DFT results

| formula | space group | method | electron effective mass [m_e] |
|---|---|---|---|
| CsRh(SO₄)₂ | P3̄ | DFT-r2SCAN | 26.00 |
| Sr₄LaO(BO₃)₃ | Cm | DFT-r2SCAN | 0.61 |